First-principles data

According to PBEsol ΔSCF on r²SCAN+rVV10 geometries, a surface Hf atom (bonded to 6 O, and to O of the adsorbate; 1.8 Å below the adsorbate-free surface's top heavy atom) beside the adsorbed product of the step O-SiH2(NHtBu)* + H2O → O-SiH2(OH)* + tBuNH2 (earlier: SiH2(NHtBu)2 binds at O-H and loses NHtBu as tBuNH2) on hydroxylated monoclinic HfO2(-111) surface (2.3 terminal OH/nm², 2.3 bridging OH/nm²) (coverage 0.76 × 10¹⁴ cm⁻²) (remark: its lab check passed, but had no case like this; the product may have lower forms; less sure for a transition metal in a compound) has a core-level Hf 4f7/2 binding-energy shift (relative to the substrate's own line) of 0.15 eV.